Q: What does HSE06 give for EuCu11SiO4(PO4)3 (Cm)?
A: The computed energy gap is 1.15 eV.

Q: What does r2SCAN give for Ca5Ag2Sn4 (Pbam)?
A: The magnetization M is 0.00 Bohr magnetons per atom.